First-principles data

According to r2SCAN+D3(BJ), the (11-20) surface of MgMoN2 (P63/mmc) (4.3 Å film) (remark: doubtful: the gap is so narrow that the bands may be crossed or inverted) has a computed bandgap energy of 0.13 eV.

At the DFT-HSE06 level, Zr4FeCu3 (P4/mmm) shows a computed bandgap energy of 0.00 eV.

At the CAM-B3LYP level, ordered Mg2Si0.5Ge0.5Se4 (F-43m, cubic) shows a computed bandgap energy of 3.12 eV.

At the DFT-HSE06 level, the (10-10) surface of CoGa2Al6 (P-62m) (5.9 Å film) shows a computed bandgap energy of 0.00 eV.

According to DFT-HSE06, a (010)-oriented surface of Ba2CaIn2Sb4 (C2/m, monoclinic) (thickness t = 10.2 Å) has a computed bandgap energy of 0.00 eV.

According to DFT-HSE06, a (100)-oriented surface of P2RhRuSr (I-4m2, tetragonal) (thickness t = 7.9 Å) has a computed bandgap energy of 0.00 eV.

According to DFT-HSE06, a (010)-oriented surface of CGe9 (Cm, monoclinic) (thickness t = 7.7 Å) has a computed bandgap energy of 0.45 eV.

According to DFT (LDA), a (110)-oriented surface of AuLaSn (F-43m, cubic) (thickness t = 7.3 Å) has a computed bandgap energy of 0.00 eV.

At the DFT-PBEsol level, a (100)-oriented surface of Mo4Ta4W3 (C2/m, monoclinic) (thickness t = 14.3 Å) shows a computed bandgap energy of 0.00 eV.

At the r2SCAN+SOC level, a (100)-oriented surface of Ge3IrSr (I4mm, tetragonal) (thickness t = 6.7 Å) shows a computed bandgap energy of 0.00 eV.

At the DD-RSH-CAM level, CaO3Pt (P6322, hexagonal) shows a computed bandgap energy of 5.47 eV.

According to DFT-HSE06, a (11-20)-oriented surface of BeS3Te2Zn4 (R3m, rhombohedral) (thickness t = 7.9 Å) has a computed bandgap energy of 2.82 eV.

At the HISS level, the (001) surface of Sr2SiO4 (Fddd) (6.4 Å film) shows a computed bandgap energy of 5.55 eV.

According to DFT-HSE06, the (010) surface of Cs2PdS2 (Immm) (11.0 Å film) has a computed bandgap energy of 1.57 eV.

At the DFT-HSE06 level, a (100)-oriented surface of NbPt2 (Immm, orthorhombic) (thickness t = 4.2 Å) shows a computed bandgap energy of 0.00 eV.

At the DFT-HSE06 level, a (11-20)-oriented surface of CsSbSn (P63mc, hexagonal) (thickness t = 4.5 Å) shows a computed bandgap energy of 1.35 eV.

According to HISS, a two-dimensional crystal of I2OTa (C2/m, monoclinic) (layer count 1) has a computed bandgap energy of 2.22 eV.

According to DFT-HSE06, a (10-10)-oriented surface of In5NiY3 (P-62m, hexagonal) (thickness t = 12.8 Å) has a computed bandgap energy of 0.00 eV.

According to DFT-HSE06, a thin (101)-oriented layer of Ag4RuY5 (slab thickness of about 10 Å, surface indexed in the ordered cell) has a computed bandgap energy of 0.00 eV.

At the DFT-PBEsol level, a (11-20)-oriented surface of CuKTe (P63/mmc, hexagonal) (thickness t = 6.6 Å) shows a computed bandgap energy of 1.83 eV.

At the PBEsol+D3(BJ) level, ordered Cd0.6Zn0.4Se0.4Te0.6 (Imm2, orthorhombic) shows a computed bandgap energy of 0.45 eV.

Experiment gives bulk AuIn (phase not stated) a band gap of 0 eV (a metal, no gap). According to DFT-HSE06, a (001)-oriented surface of AuIn (Cmcm, orthorhombic) (thickness t = 8.5 Å) has a computed bandgap energy of 0.00 eV.

At the DFT-PBEsol level, IrNi2Rh (I-4m2, tetragonal) shows a computed bandgap energy of 0.00 eV.

At the B3LYP level, Rb2InBr5 (P4/mmm) shows a computed bandgap energy of 3.09 eV.